hybrid DFT (HSE06) predicts that AgLiSn₂Te₃ (#160) has a calculated direct band gap of 0.81 eV. r²SCAN+rVV10 gives H₄Li₂Pd (#64) an atomic volume of 9.0 Å³ per atom.